formula & system & theory & remark & result \\
\hline
N$_{2}$H$_{4}$* → NH$_{2}$NH* + H* on Mo(110) precovered with 8.9 Cl/nm² & periodic surface cell of 1.12 square nanometres & harmonic transition-state theory on RPBE//rev-vdW-DF2 & the barrier may be too high, as the path starts above the reactants' lowest state; the layer rearranges into a higher form than its reference, and a lower one may exist & log10 of the probability of reaction per impinging gas molecule at 300 °C, provided the layer does not block it -21.6 \\
the reaction HCHO* → CH2* + O* on Ru(0001) precovered with 1.9 (EtCp) per nm² & 1.59 nm² cell & harmonic transition-state theory on RPBE//rev-vdW-DF2 & any barrier to entering the layer is left out & log10 of the probability of reaction per impinging gas molecule at 300 °C, provided the layer does not block it -11.0 \\
reaction Rh(acac)3* → Rh(CH3C(O)CHC(CH2)O)(acac)2* + H* on Rh(111) precovered with 10.2 Si per nm² & 1.57 nm² cell, acac: acetylacetonate & harmonic transition-state theory on RPBE//rev-vdW-DF2 & the barrier may be too high, as the path starts above the reactants' lowest state; the surface itself rearranges; may be too fast, as any rise to the separated fragments isn't counted & base-10 logarithm of the reactive sticking coefficient at 300 °C -27.9 \\